Simulation summary

Crystal	Symmetry	Case	Theory	Remark	Result
tetragonal CuBiOTe	P4/nmm, no. 129	-	DFT (PBE)	doubtful	density of electronic states g(E) within roughly 0.2 eV on either side of the Fermi level 0.090 states/eV per atom
cubic Zr3Sn	Fm-3m, no. 225	neutral tin vacancy, Zr-rich case, periodic cell with 32 atoms	PET-OMat-S (machine-learned potential)	-	ΔE_f 2.45 eV